compound	system	theory	remark	result
isolated system of one neutral calcium atom and one neutral palladium atom	lowest state identified, atoms colliding head-on, vs. initial relative kinetic energy	scalar-relativistic LDA	not checked against measurements	distance of closest approach r0 at E = 1000 eV 0.585 Å; distance of closest approach r0 at E = 3000 eV 0.3998 Å
an isolated pair of neutral Fe and W atoms	lowest electronic state found, head-on collision, by centre-of-mass energy	scalar-relativistic MP2	not checked against measurements; lacks spin-orbit coupling, which matters here; less sure, as one determinant describes the pair poorly	distance of closest approach r0 at E = 100 eV 1.030 Å
isolated system of one neutral krypton atom and one neutral molybdenum atom	lowest state identified, atoms colliding head-on, vs. initial relative kinetic energy	scalar-relativistic CCSD(T)	not checked against measurements; less sure, as one determinant describes the pair poorly	distance of closest approach r0 at E = 3 eV 2.112 Å
isolated system of one neutral zirconium atom and one neutral technetium atom	lowest state identified, atoms colliding head-on, vs. initial relative kinetic energy	scalar-relativistic MP2	not checked against measurements	distance of closest approach r0 at E = 100 eV 1.108 Å; distance of closest approach r0 at E = 300 eV 0.902 Å; distance of closest approach r0 at E = 1000 eV 0.666 Å
isolated system of one neutral carbon atom and one neutral silicon atom	lowest state identified, atoms colliding head-on, vs. initial relative kinetic energy	scalar-relativistic r2SCAN	not checked against measurements	distance of closest approach r0 at E = 1 eV 1.286 Å; distance of closest approach r0 at E = 3 eV 1.234 Å; distance of closest approach r0 at E = 10 eV 1.114 Å; distance of closest approach r0 at E = 30 eV 0.931 Å; distance of closest approach r0 at E = 100 eV 0.668 Å; distance of closest approach r0 at E = 300 eV 0.4645 Å
isolated system of one neutral carbon atom and one neutral chlorine atom	lowest state identified, atoms colliding head-on, vs. initial relative kinetic energy	scalar-relativistic ωB97M-V	not checked against measurements	distance of closest approach r0 at E = 1000 eV 0.308 Å; distance of closest approach r0 at E = 3000 eV 0.1786 Å
isolated system of one neutral nitrogen atom and one neutral iodine atom	lowest state identified, atoms colliding head-on, vs. initial relative kinetic energy	scalar-relativistic MP2	not checked against measurements	distance of closest approach r0 at E = 1000 eV 0.4586 Å; distance of closest approach r0 at E = 3000 eV 0.2924 Å
isolated system of one neutral rhenium atom and one neutral platinum atom	lowest state identified, atoms colliding head-on, vs. initial relative kinetic energy	scalar-relativistic PBE0	not checked against measurements	distance of closest approach r0 at E = 1000 eV 0.772 Å; distance of closest approach r0 at E = 3000 eV 0.585 Å